{"formula": "Ba3In2BiSb3", "sg": "Cm", "xc": "DFT-PBEsol", "formation energy per atom [eV/atom]": -0.73}
{"formula": "Al4Ta2C5", "sg": "C2/m", "case": "neutral C vacancy (V_C) (next to 4 Al), 33-atom supercell, elemental reference states", "xc": "hybrid DFT (HSE06)", "remark": "doubtful: it includes the strain energy of another functional's geometry", "formation energy E_f [eV]": 1.31}
{"formula": "Cr3Al4", "sg": "I4/mmm", "case": "neutral Al vacancy (V_Al) (next to 8 Al and 6 Cr), 35-atom host supercell, Cr-rich regime", "xc": "rMS-RPBEl", "remark": "doubtful: it includes the strain energy of another functional's geometry", "formation energy E_f [eV]": 1.67}
{"formula": "Zn2Mo3O8", "sg": "P63mc", "case": "vanadium on the Zn site (4-fold site), 1 out of 4", "xc": "DFT (r2SCAN)", "remark": "doubtful: a label or description may not fit the structure that was computed", "ΔE_sub [eV]": -1.21}
{"formula": "LiLuF4", "sg": "I41/a", "xc": "DFT (LDA)", "CBM effective mass [mₑ]": 0.55}
{"formula": "MgTi4O8", "sg": "I-4m2", "xc": "hybrid DFT (HSE06)", "remark": "doubtful: a missing or small moment may come from starting with too little spin, or none", "DOS within ~0.4 eV of EF [states/eV per atom]": 0.263}
{"formula": "TiMnRuSn", "sg": "F-43m", "xc": "MACE-MPA-0 (machine-learned potential)", "polycrystalline longitudinal sound velocity [km s⁻¹]": 5.670, "polycrystalline transverse sound velocity [km s⁻¹]": 3.144, "Debye temperature ΘD from the average sound velocity [K]": 420.4}
{"formula": "Mo2Ru5", "sg": "R-3m", "xc": "PET-OMat-S (machine-learned potential)", "formation energy per atom [eV/atom]": 0.13}
{"formula": "Fe5Pt5Pd2", "case": "(100) film, around 12 Å in thickness, indices relative to the ordered structure's axes", "xc": "DFT-PBEsol", "net magnetization [μB/atom]": 1.44}
{"formula": "SrZrTeO6", "sg": "P312", "case": "neutral Zr self-interstitial (Zr_i), 27-atom supercell, elemental reference states", "xc": "DFT-PBEsol", "formation energy E_f [eV]": -4.27}
{"formula": "BaPd2Ge", "sg": "R-3m", "xc": "rMS-RPBEl", "DOS within ~0.2 eV of EF [states/eV per atom]": 0.577, "avg. Fermi velocity vF [10⁵ m/s]": 5.759}
{"formula": "In6Al2P5As3", "sg": "P1", "case": "Si on the Al site (Si_Al) (next to 2 As and 2 P), 1 out of 4", "xc": "rMS-RPBEl", "remark": "doubtful: it includes the strain energy of another functional's geometry", "ΔE_sub [eV]": 1.88}
{"formula": "Au4SiO4", "sg": "P42/n", "xc": "SevenNet-l3i5+D3(BJ) (machine-learned potential)", "remark": "doubtful: it relaxed to a cell whose proportions differ from the given one's by over 8%", "elastic stiffness constant C44 [GPa]": 23.06, "νH": 0.416, "polycrystalline longitudinal sound velocity [km s⁻¹]": 3.490, "polycrystalline transverse sound velocity [km s⁻¹]": 1.320, "Debye temperature ΘD from the average sound velocity [K]": 183.3}
{"formula": "Ta4Nb5 (10-10)", "sg": "P-3m1", "case": "4.0 Å slab", "xc": "hybrid DFT (HSE06)", "calculated energy band gap [eV]": 0.00}
{"formula": "Ga8Al2N4As5P", "sg": "Pm", "xc": "hybrid DFT (HSE06)", "DOS within ~0.4 eV of EF [states/eV per atom]": 0.058}
{"formula": "NbRh", "case": "(001) film, around 11 angstroms thick, outermost niobium swapped out for vanadium", "xc": "DFT (r2SCAN)", "DOS within ~0.2 eV of EF [states/eV per atom]": 0.770, "spin polarisation of the electronic states near the Fermi level [%]": 9.33, "maximum site-projected spin moment [μ_B]": 2.140}
{"formula": "ZnGeO3", "sg": "Pnma", "case": "Mg on the Ge site (Mg_Ge), 1 out of 8", "xc": "DFT-PBEsol", "ΔE_sub [eV]": 1.30}
{"formula": "Cr2TaNbF12", "sg": "I4/mmm", "xc": "hybrid DFT (HSE06)", "calculated energy band gap [eV]": 0.00}
{"formula": "LiVF6", "sg": "C2/m", "case": "O on the F site (O_F) (site 2 of 2), 2.78% O doping", "xc": "hybrid DFT (HSE06)", "remark": "doubtful", "calculated largest eigenvalue gap in the neighborhood of the Fermi level [eV]": 3.237}
{"formula": "MoTe2", "sg": "P-6m2", "case": "sheet, 4L", "xc": "HISS", "remark": "doubtful", "CBM effective mass [mₑ]": 0.51}
{"formula": "BaGa4 (100)", "sg": "I4/mmm", "case": "13.6 Å slab", "xc": "DFT-PBEsol", "remark": "doubtful", "DOS within ~0.2 eV of EF [states/eV per atom]": 0.456}
{"formula": "TaNb5AsP5", "sg": "P1", "case": "Pb substituting for As, 1 in 4", "xc": "DFT (r2SCAN)", "unit cell dimension a [Å]": 3.363, "cell parameter along the b axis [Å]": 3.378, "lattice parameter c [Å]": 17.48, "average distance from the impurity site to the 6 nearest atoms [Å]": 2.735, "atomic volume change ΔΩ/Ω0 [%]": 1.229}
{"formula": "tetragonal H6PNO4", "case": "Si on the P site (Si_P), 1 out of 4", "xc": "PBEsol+D3(BJ)", "remark": "doubtful: it includes the strain energy of another functional's geometry", "ΔE_sub [eV]": 1.58}
{"formula": "LuHOS", "sg": "P21/m", "xc": "DFT-PBEsol", "bulk modulus B [GPa]": 79}